r2SCAN, for one domain at 0 K predicts that CsNaLi3Cl5 (Pmc21, No. 26) has an abs(d33) of 2.2 pC/N.
r2SCAN+rVV10, for one domain at 0 K predicts that BaSnP2Se6 (P21, No. 4) has an abs(d33) of 0.0 pC/N.
r2SCAN, for one domain at 0 K predicts that LiHoCu2Cl6 (Pmn21, No. 31) has an abs(d33) of 4.4 pC/N.
r2SCAN, for one domain at 0 K predicts that Mg2VN3 (Cc) has an abs(d33) of 19.3 pC/N.
r2SCAN, for one domain at 0 K predicts that Na2BiCuCl6 (R3) has an abs(d33) of 16.5 pC/N.
r2SCAN, for one domain at 0 K gives CsLi4Cl5 (Pmc21, No. 26) an abs(d33) of 31.1 pC/N.
a symmetry test for piezoelectricity gives Ba2ZnO3 (Cmcm, No. 63) an abs(d33) of 0.0 pC/N, a largest squared coupling factor of the longitudinal thickness mode of 0.0 %, a maximum longitudinal piezoelectric strain coefficient of 0.0 pC/N, a piezoelectric coefficient e33 along the direction of its maximum of 0.00 C/m², a largest thin-film transverse piezoelectric coefficient e31,f of 0.00 C/m² and a highest longitudinal piezoelectric g constant of 0 mV m/N.
r2SCAN, for one domain at 0 K predicts that AlO(OH) (Pmn21) has an abs(d33) of 5.3 pC/N.
r2SCAN, for one domain at 0 K predicts that CaNbO3(OH) (Pca21) has an abs(d33) of 16.9 pC/N.
r2SCAN, for one domain at 0 K gives Au2O3 (Fdd2) an abs(d33) of 1.7 pC/N.
r2SCAN, for one domain at 0 K predicts that SrO (P-6m2, No. 187) has an abs(d33) of 0.0 pC/N.
PBEsol, for one domain at 0 K predicts that Sm3TaO7 (Amm2, No. 38) has an abs(d33) of 18.9 pC/N.